Q: What does DFT (PBEsol) give for Hf substituting for Ti in TiRhAs (space group Pnma) (1 in 8) (remark: doubtful: the average over energy may be far from the value at the Fermi level itself, and can even change the other way)?
A: The density of states within about 0.4 eV of the Fermi level is 0.449 states/eV per atom.

Task: estimate the DFT (PBEsol) result for HfV3 intermetallic (space group #225).
Answer: density of states within about 0.4 eV of the Fermi level 1.709 states/eV per atom, shear modulus (Hill average) 23.02 GPa, Young's modulus (Hill average) 65.93 GPa, Poisson's ratio (Hill average) 0.432, longitudinal speed of sound in a polycrystal 4.556 km/s and transverse speed of sound in a polycrystal 1.577 km/s